When P6/mmm YCu<sub>5</sub>(0001) deposited on I4<sub>1</sub>/amd YPO<sub>4</sub>(110) is calculated with r²SCAN+rVV10 (remark: this method failed a lab check: work of separation), the work per unit area to separate the interface into two free surfaces is 1.22 J/m^2.
When P4<sub>2</sub>/mnm RuO<sub>2</sub>(100) deposited on Pm-3m YbHg(110) is calculated with r²SCAN+rVV10, the work per unit area to separate the interface into two free surfaces is 3.09 J/m^2, the shortest nearest-neighbor distance across the interface is 2.14 Å and the interfacial contact potential is 2.38 eV.